At the PBEsol level, Zr2SiGeO8 in Imm2, orthorhombic shows a hole effective mass m_h* harmonically averaged over directions of 1.740 m_0.
According to r2SCAN, In in Im-3m has an electronic DOS in a window of about ±0.2 eV centered on the Fermi energy of 0.455 states/eV per atom and a mean Fermi speed of 15.50 10⁵ m/s.
According to LAK, LiCo2S2O2 in Cm, monoclinic (remark: doubtful) has an electronic DOS in a window of about ±0.4 eV centered on the Fermi energy of 0.482 states/eV per atom.
At the PET-OMAD-S (machine-learned potential) level, Li4SrSe2Br2 in P4/mmm, tetragonal (uniaxial [110] strain of -0.75%) shows an E_strain of 0.178 meV per atom and a longitudinal stress in uniaxial tension (+) or compression (−) of -0.302 GPa.
At the r2SCAN level, Hf6CN3 in Pm (+1.5% biaxial strain in the (100) plane, other dimensions held) (remark: doubtful) shows an E_strain of 10.12 meV per atom.
According to PBEsol, Al3NPAs in Cm, monoclinic has a density ρ of 3.216 g cm⁻³, an avg. NN distance r_NN of 2.112 Å, a cell length a of 18.99 Å, a lattice parameter b of 3.620 Å, a lattice parameter c of 6.381 Å and a cell angle beta (conventional cell) of 109.0 °.
According to r2SCAN, Zn2Ge2AsP3 in C2 (at 3 GPa) has a volume per atom of 19.8 Å^3/atom.
According to GFN1-xTB (tight binding), beta-tin silicon (uniaxial [110] strain of +1.5%) has a theoretical electronic band gap of 0.00 eV. In experiments on unstrained Si (Fd-3m), the band gap is 1.11 eV (300 K).